Calculated properties

With r²SCAN+SOC, we obtain for holes in CsGaS2-mC16 (C2/c) a 900 K Seebeck coefficient when doped to 1e+18 carriers per cubic centimeter of 808 uV/K, a 900 K Seebeck coefficient when doped to 1e+19 carriers per cubic centimeter of 609 uV/K, a 900 K Seebeck coefficient when doped to 1e+20 carriers per cubic centimeter of 412 uV/K and a 900 K Seebeck coefficient when doped to 1e+21 carriers per cubic centimeter of 220 uV/K.
Calculations on SrMnSi2O6 (C2/c) (at a temperature of 300 K) with r²SCAN+U yield a median heat-carrier MFP of 15 nm, a median speed of heat-carrying phonons of 3.1 km/s and a median lifetime of the phonons responsible for heat conduction of 4.8 ps.
With r2SCAN, we obtain for LaAsO3 (P21/c) an rms displacement of O along the a axis at 298 K of 0.110 Å, a √⟨u_b²⟩ of O at 298 K of 0.096 Å and a 298 K rms displacement ⟨u_c²⟩^(1/2) of oxygen atoms of 0.099 Å.
Calculations on KSn2I5 (I4/mcm) with r²SCAN+rVV10 yield a K_0 of 14 GPa.
With r²SCAN+rVV10, we obtain for BaAgAuSnSe4 (C2) (at 300 K) a lattice thermal conductivity κ_L of 0.66 W m⁻¹ K⁻¹, an isotopically pure lattice thermal conductivity of 0.66 W m⁻¹ K⁻¹, a lattice thermal conductivity κ_L for 100 nm grains of 0.52 W m⁻¹ K⁻¹, a lattice thermal diffusivity of 0.47 mm²/s, a volumetric specific heat at constant volume of 1.41 MJ/(m³ K) and a heat-capacity-weighted anharmonic phonon linewidth as a percentage of frequency of 4.7.
Calculations on holes in ScInSe3 (Cmc21) with HSE06+SOC yield a maximum PF/τ at 300 K of 4.4 ×10¹⁰ W/(m K² s), a maximum PF/τ at 600 K of 11 ×10¹⁰ W/(m K² s) and a maximum PF/τ at 900 K of 20 ×10¹⁰ W/(m K² s).
With r²SCAN+rVV10, we obtain for PbSe2 (Pa-3) (remark: without LO-TO splitting) a top zone-centre optical mode of 271 cm^-1.
Calculations on CuAlTeS (I212121) with r2SCAN yield a C44 of 41.8 GPa, a C55 of 39.9 GPa and a C66 of 43.5 GPa.
Calculations on beta-Ge3N4 with r2SCAN yield a mass-specific heat capacity at 300 K of 0.421 J g⁻¹ K⁻¹.
Calculations on Ti3RuO8 (Immm) with PBEsol+U (remark: has imaginary modes; without LO-TO splitting) yield a top zone-centre optical mode of 786 cm^-1.
Calculations on Sn3W(PO4)6 (R3) with r2SCAN yield a highest polar LO phonon frequency of 1289 cm^-1.
Calculations on holes in SbTeI (C2/m) with r²SCAN+SOC (remark: The undoped crystal's own electrons and holes change the coefficient by 10 μV/K or more up to 10¹⁹ per cm³ at 900 K, and the second set's often at heavier doping and lower temperature too. Those values hang on the gap, and on giving electrons and holes the same relaxation time. r2SCAN usually makes a gap too narrow. HSE06 gives these bands a gap of 1.04 eV) yield a 900 K Seebeck coefficient when doped to 1e+18 carriers per cubic centimeter of 38 uV/K, a 900 K Seebeck coefficient when doped to 1e+19 carriers per cubic centimeter of 499 uV/K, a 900 K Seebeck coefficient when doped to 1e+20 carriers per cubic centimeter of 330 uV/K and a 900 K Seebeck coefficient when doped to 1e+21 carriers per cubic centimeter of 156 uV/K.
Calculations on Sr6FeIr2O12 (C2/m) with r²SCAN+U yield an rms displacement of Ir along the a axis at 298 K of 0.049 Å, a √⟨u_b²⟩ of Ir at 298 K of 0.050 Å, a 298 K rms displacement ⟨u_c²⟩^(1/2) of iridium atoms of 0.056 Å, an rms displacement of O along the a axis at 298 K of 0.097 Å, a √⟨u_b²⟩ of O at 298 K of 0.097 Å and a 298 K rms displacement ⟨u_c²⟩^(1/2) of oxygen atoms of 0.092 Å.
With r²SCAN+rVV10, we obtain for NiS2F2 (P-1) a formation energy per atom of -1.17 eV per atom.
With r2SCAN, we obtain for Ba3In(BO3)3 (R-3) a formation energy per atom of -2.83 eV per atom.
With r2SCAN, we obtain for Gd2OSeF2 (P63/m) (at a temperature of 600 K) a lattice contribution to the thermal conductivity along a within one grain of size 100 nm of 0.97 W m⁻¹ K⁻¹, an intragrain lattice thermal conductivity along b for a grain size of 100 nm of 0.97 W m⁻¹ K⁻¹ and an intragrain lattice thermal conductivity along c for a grain size of 100 nm of 2.6 W m⁻¹ K⁻¹.